Calculated properties

According to HSE06, a (001)-oriented surface of potassium magnesium hydride K2MgH4 in I4/mmm, #139 (6.7 Å film) has a film thickness (nucleus to nucleus) of 3.989 Å and a shortest interatomic distance of 1.995 Å.
At the HSE06 level, SrHOI (010) in Pnma, #62 (6.3 Å film) shows a film thickness (nucleus to nucleus) of 5.630 Å and a shortest interatomic distance of 0.958 Å.
According to HSE06, HfTeH2 (11-20) in R3m, #160 (8.9 Å film) has a film thickness (nucleus to nucleus) of 8.053 Å and a shortest interatomic distance of 1.877 Å.
According to r²SCAN, the (10-10) surface of Mg3ZrCu4 in R-3m (5.1 Å film) (remark: doubtful: the cells may differ in a second way, such as a distortion that only some of them made, so their differences needn't come from the stated change) has a film thickness (nucleus to nucleus) of 4.841 Å.
At the r²SCAN level, a (11-20)-oriented surface of YAgAl intermetallic in P-6m2, #187 (4.6 Å film) (remark: doubtful: the cells may differ in a second way, such as a distortion that only some of them made, so their differences needn't come from the stated change) shows a film thickness (nucleus to nucleus) of 2.369 Å.
At the r²SCAN level, a (11-20)-oriented surface of potassium palladium nickel hydride K2PdNiH6 in P-3m1, #164 (5.6 Å film) shows a film thickness (nucleus to nucleus) of 4.129 Å and a shortest interatomic distance of 1.567 Å.
According to PBEsol, a (11-20)-oriented surface of cesium sodium iron hydride Cs2NaFeH6 in P-3m1, #164 (9.2 Å film) has a film thickness (nucleus to nucleus) of 8.084 Å and a shortest interatomic distance of 1.577 Å.
At the HSE06 level, the (110) surface of Rb2KCoH6 in Fm-3m (8.8 Å film) shows a film thickness (nucleus to nucleus) of 8.002 Å and a shortest interatomic distance of 1.534 Å.
At the HSE06 level, a (110)-oriented surface of strontium osmium hydride Sr2OsH6 in Fm-3m, #225 (8.0 Å film) shows a film thickness (nucleus to nucleus) of 7.602 Å and a shortest interatomic distance of 1.722 Å.
At the PBEsol level, the (11-20) surface of TlCrVI6 in P312 (3.5 Å film) (remark: doubtful: a label or description may not fit the structure that was computed) shows a film thickness (nucleus to nucleus) of 3.959 Å.
At the HSE06 level, LuH2O2Cl (010) in P2_1/m, #11 (5.2 Å film) shows a film thickness (nucleus to nucleus) of 6.295 Å and a shortest interatomic distance of 0.957 Å.
According to r²SCAN, a (110)-oriented surface of magnesium nickel hydride MgNi2H3 in Cmce, #64 (6.0 Å film) has a film thickness (nucleus to nucleus) of 5.354 Å and a shortest interatomic distance of 1.567 Å.
According to HSE06, a (100)-oriented surface of rubidium magnesium silver telluride RbMgAgTe2 in I-4m2, #119 (9.0 Å film) (remark: doubtful: the cells may differ in a second way, such as a distortion that only some of them made, so their differences needn't come from the stated change) has a film thickness (nucleus to nucleus) of 10.28 Å.
According to PBEsol, a (010)-oriented surface of thallium cadmium bromide TlCdBr3 in Pnma, #62 (8.2 Å film) (remark: doubtful: a label or description may not fit the structure that was computed) has a film thickness (nucleus to nucleus) of 8.903 Å.
At the r²SCAN level, a (11-20)-oriented surface of platinum nickel silicide PtNi2Si3 in R3m, #160 (3.7 Å film) (remark: doubtful: the cells may differ in a second way, such as a distortion that only some of them made, so their differences needn't come from the stated change) shows a film thickness (nucleus to nucleus) of 2.570 Å.
According to PBEsol, a (100)-oriented surface of scandium cobalt hydride ScCoH3 in Cmcm, #63 (5.2 Å film) has a film thickness (nucleus to nucleus) of 3.959 Å and a shortest interatomic distance of 1.572 Å.
According to HSE06, a (11-20)-oriented surface of sodium magnesium copper fluoride NaMgCuF6 in P312, #149 (10.3 Å film) has a film thickness (nucleus to nucleus) of 9.590 Å.
According to HSE06, a (010)-oriented surface of rubidium sodium hydride RbNa2H3 in Immm, #71 (9.5 Å film) has a film thickness (nucleus to nucleus) of 7.296 Å and a shortest interatomic distance of 2.202 Å.
According to r²SCAN, the (110) surface of LaY5Al4 in P4/mmm (7.5 Å film) (remark: doubtful: the cell's symmetry or starting geometry may have kept it from a lower structure) has a film thickness (nucleus to nucleus) of 5.361 Å.
At the HSE06 level, the (11-20) surface of K2SiH6 in P-3m1 (10.6 Å film) shows a film thickness (nucleus to nucleus) of 10.01 Å and a shortest interatomic distance of 1.551 Å.
At the PBEsol level, the (010) surface of NdH2O2Cl in P21/m (3.8 Å film) shows a film thickness (nucleus to nucleus) of 4.410 Å and a shortest interatomic distance of 0.971 Å.
At the HSE06 level, CaHSBr (11-20) in P6_3mc, #186 (10.8 Å film) shows a film thickness (nucleus to nucleus) of 9.020 Å and a shortest interatomic distance of 1.342 Å.
According to HSE06, the (110) surface of MgHN in Ama2 (8.8 Å film) has a film thickness (nucleus to nucleus) of 8.822 Å and a shortest interatomic distance of 1.026 Å.
According to r²SCAN, a (110)-oriented surface of Mg4ScZn5 intermetallic in P4/mmm, #123 (9.2 Å film) (remark: doubtful: the cells may differ in a second way, such as a distortion that only some of them made, so their differences needn't come from the stated change) has a film thickness (nucleus to nucleus) of 7.430 Å.